DFT results

Task: estimate the r2SCAN on r2SCAN+rVV10 geometries result for a surface Cu atom (bonded to 9 Cu, and to N of the adsorbate; 0.3 Å above the adsorbate-free surface's top heavy atom; one of 3 alike) beside intact adsorbed HfCp(NMe2)3 on pristine copper (111) substrate (at a coverage of 0.67/nm²).
Answer: Bader charge on Cu in the ground state 0.07 e and final-state Bader charge of Cu, including the core-hole charge 0.57 e